Computed values

Calculations on a surface Ga atom (bonded to 3 O, and to S of the adsorbate; 0.1 Å below the adsorbate-free surface's top heavy atom) beside intact adsorbed EtSH on bare β-Ga2O3(010) (coverage 0.73 per nm²) with r²SCAN+rVV10 (remark: the surface is metastable, as it has a lower form; at best metastable, as a reacted form is lower) yield a min. Ga-O bond distance of 1.76 Å, a longest Ga–O bond length of 1.87 Å and an interatomic distance of the Ga-S bond (substrate to adsorbate) of 2.38 Å.